Calculated properties

bixbyite In2O3, pair made of F at an interstitial site and a Ga-on-In substitution (F_i–Ga_In), charge 0, spin 1/2, on the In site with 6 O at a mean 2.18 Å, about C1 symmetry, nucleus: In with 6 O at 2.12 to 2.32 Å, 2.32 Å from the atom with the most spin / PBEsol on HSE06 geometries / e²Qq/h of ¹¹⁵In: -123 MHz / atomic spin population (Voronoi partitioning): -0.004 electrons